Calculated properties

crystal  symmetry  case  measured  theory  remark  energy of formation [eV]
Ag$_{12}$Sn$_3$Sb  No. 25  neutral Sn vacancy (site 1 of 3), 32-atom supercell, referenced to the pure elements  -  r2SCAN+D3(BJ)  doubtful: it includes the strain energy of another functional's geometry  1.5
HfTi2N3  P-3m1  neutral N vacancy (next to 6 Ti), 24-atom cell, from the pure elements  -  DFT (PBEsol)  -  3.0
HfTaSe$_4$  No. 164  neutral Hf antisite on the Ta site, 24-atom supercell, referenced to the pure elements  -  rev-vdW-DF2  doubtful  -1.7
Ge  No. 141  neutral lattice vacancy, +1% biaxial (001) strain, 32-atom supercell, elemental reference states  Ge (diamond cubic, Fd-3m): vacancy formation energy 2 eV (approximate, charged vacancies, quenching)  DFT (PBE)  doubtful: it includes the strain energy of another functional's geometry  2.1